| crystal | symmetry | system | method | remark | result |
|---|---|---|---|---|---|
| calcium tungsten oxide | I4₁/amd | F(O), 1 in 24 | r²SCAN0 | doubtful | theoretical widest gap near the Fermi level 3.596 eV |
| AlBaPd₂ | R-3m | Pb(Al), 1 in 8 | r²SCAN | - | lattice constant a 4.438 Å; lattice constant c 17.04 Å; mean distance from the doped site to its 6 nearest neighbours 2.726 Å; change in volume per atom 1.921 % |
| AlCuPt | P-3m1 | - | HSE | - | density of states within about 0.2 eV of the Fermi level 0.252 states/eV per atom |
| Pt₈Ta | I4/mmm | - | PET-OMat-S (machine-learned potential) | - | lowest optical phonon at the zone centre (negative if imaginary) 89.73 cm⁻¹ |
| Au₂Y(001) slab | I4/mmm | 17.9 Å film | r²SCAN+SOC | - | work function 4.75 eV |
| Fe₄Zn₃(101) slab | I4/mmm | 8.6 Å film | HSE | - | net magnetic moment 1.66 μB per atom |
| Al₂C₂HfV₃ | P3m1 | Vac(V)[0] (site 3 of 3), 32-atom cell | SCAN+rVV10 | - | density of states within about 0.4 eV of the Fermi level 0.490 states/eV per atom |
| SrLaAu3 | Cmcm | (001) surface, 9.1 Å film | r²SCAN | - | density of states within about 0.2 eV of the Fermi level 0.639 states/eV per atom |
| AlGa₆Sb₇ | Imm2 | Ge(Ga) (site 2 of 3), 1 in 12 | HSE | - | theoretical widest gap near the Fermi level 0.477 eV; theoretical gap between filled and empty levels 0.000 eV |
| InMg₂N | R-3m | - | HSE | doubtful | density of states within about 0.4 eV of the Fermi level 0.182 states/eV per atom |
| BaCd₄Pt₂ | P4₂/mnm | Zn(Cd), 1 in 16 | r²SCAN | - | density of states within about 0.4 eV of the Fermi level 0.349 states/eV per atom |
| Sn4PtS9Se | P3m1 | neutral Sn vacancy (site 3 of 4), 45-atom cell, from the pure elements | optB88-vdW | doubtful: it includes the strain energy of another functional's geometry | formation energy 2.78 eV |
| MgPd5Ag4 | P4/mmm | (110) surface, 8.9 Å film | HSE | - | work function 4.53 eV |
| NbPt₂ | Immm | Pb(Pt), 1 in 18 | HSE | - | substitution energy 2.08 eV |
| orthorhombic perovskite calcium zirconium oxide | - | Gd(Ca), 1 in 8 | r²SCAN | doubtful | net spin moment of the cell 6.46 μB; largest spin moment on one atom 6.834 μB |
| AsLaS(010) slab | Pnma | 5.9 Å film | GGA-PBEsol | - | work function 4.11 eV |
| Cl₆CrCsV(11-20) slab | P312 | 9.3 Å film | GGA-PBEsol | - | surface energy 0.28 J/m² |
| ordered PtSe₁.₄Te₀.₆ | P3m1 | V(Pt)[0] (site 2 of 5), 45-atom cell | BEEF-vdW | - | density of states within about 0.4 eV of the Fermi level 0.321 states/eV per atom |
| B₂CoFe | Amm2 | - | r²SCAN | doubtful | net magnetic moment 0.12 μB per atom |
| Cs₂H₆LiMn | P-3 | Hᵢ[0], 30-atom cell | r²SCANh | - | theoretical widest gap near the Fermi level 2.193 eV; theoretical gap between filled and empty levels 2.193 eV; net spin moment of the cell 5 μB; largest spin moment on one atom 2.117 μB |
| AlCuPdZn(110) slab | P4mm | 10.7 Å film | r²SCAN | - | density of states within about 0.2 eV of the Fermi level 0.333 states/eV per atom |
| Ag₆Ni₃Sb₂ | C2/m | - | PET-OMat-S (machine-learned potential) | - | bulk modulus 95 GPa |
| EuFe₂Si₂(101) slab | I4/mmm | 7.3 Å film | GGA-PBEsol | - | work function 4.55 eV |
| Cd₂CuGaS₄(010) slab | Cm | 5.8 Å film | GGA-PBEsol | - | ionization potential 5.04 eV |
| Ga₂Ge₂Y₃ | C2/m | - | WC | - | density of states within about 0.4 eV of the Fermi level 0.544 states/eV per atom |
| GaRu₄Sc₅ | P4/mmm | V(Sc)[0] (site 2 of 3), 40-atom cell, from the pure elements | GGA-PBEsol | - | formation energy 5.12 eV |
| WGeAs | C2/m | neutral Ge vacancy, 36-atom cell, from the pure elements | SevenNet-l3i5+D3(BJ) (machine-learned potential) | - | formation energy 2.56 eV |
| Nb₂PdZr₂ | I4/mmm | V(Pd)[0], 25-atom cell, from the pure elements | HSE | doubtful: it includes the strain energy of another functional's geometry | formation energy 2.74 eV |
| Ga₂IrSr₂(010) slab | C2/m | 6.5 Å film | r²SCAN | - | density of states within about 0.2 eV of the Fermi level 0.470 states/eV per atom |
| AgLa₂P₄Pd₃ | P-4m2 | - | GGA-PBEsol | - | bulk modulus 131 GPa |
| Co₆HfSi₆(10-11) slab | P6/mmm | 3.7 Å film | PET-OMat-S (machine-learned potential) | - | surface energy 1.83 J/m² |
| theta-Al₂Cu | I4/mcm | Na(Al), 25% Na | WC | - | density of states within about 0.4 eV of the Fermi level 0.326 states/eV per atom |